Task: estimate the r2SCAN+D3(BJ)-ATM result for the neutral Ca vacancy (V$_{\mathrm{Ca}}$) in BaCaS$_3$Zn [Cmcm, #63] (relative to the pure elements, supercell of 36 atoms).
Answer: ΔE$_f$ 7.94 eV

Q: What does PBEsol+D3 give for the (010) Lu$_2$O$_7$Si$_2$ surface [P2$_1$/c, #14] (5.3 Å slab)?
A: The valence band maximum below the vacuum level is 6.20 eV.